Simulation summary

r²SCAN ΔSCF predicts that a metal with a share of the trapped electrons at an O vacancy holding one H (charge -1; with two electrons trapped on metals) in a-In-Zn-O (cation ratio In:Zn = 1:1) (remark: not checked against measurements; a learned potential made the glass; most sites may ionize in a larger cell; some sites aren't minima in HSE06; most sites are probably less stable than at charge +1) has a 1σ scatter in ΔE_B(In 3d) over 20 sites where the atom is In of 0.26 eV.